Calculated properties

## Sc3Cu2Hg (P4/mmm)
HSE06 results
density of states N(E) averaged over approximately EF ± 0.2 eV: 0.474 states/eV per atom

## CuBiS (P1)
r²SCAN results
density of states N(E) averaged over approximately EF ± 0.2 eV: 0.129 states/eV per atom

## trigonal Sn3S4Te2 (P3m1, trigonal), +2% biaxial strain in the (0001) plane
LDA results
density of states N(E) averaged over approximately EF ± 0.2 eV: 0.235 states/eV per atom

## 1T-niobium(IV) sulfide (P-3m1, trigonal)
GFN1-xTB (tight binding) results
density of states N(E) averaged over approximately EF ± 0.2 eV: 1.107 states/eV per atom
mean Fermi velocity ⟨vF⟩: 2.080 10⁵ m/s

## orthorhombic RuRhCo (Pmm2, orthorhombic)
LDA results
density of states N(E) averaged over approximately EF ± 0.2 eV: 1.480 states/eV per atom
electron spin polarization in an energy window around EF: -6.14 %
largest local spin magnetic moment μ_spin: 1.405 Bohr magnetons

## rhombohedral Ti3MoC3N (R3m, rhombohedral)
BLYP results
density of states N(E) averaged over approximately EF ± 0.2 eV: 0.392 states/eV per atom

## rhombohedral PtAuPb2 (R-3m, rhombohedral)
HSE06 results
density of states N(E) averaged over approximately EF ± 0.2 eV: 0.370 states/eV per atom
mean Fermi velocity ⟨vF⟩: 12.22 10⁵ m/s

## monoclinic PbGe3Se6 (Pm, monoclinic), +2.25% shear strain between [100] and [010]
rev-vdW-DF2 results
remark: doubtful: it relaxed to a cell whose proportions differ from the given one's by over 8%
density of states N(E) averaged over approximately EF ± 0.2 eV: 0.434 states/eV per atom
E(ε) − E(0): 0.566 meV atom⁻¹
τ: 0.384 GPa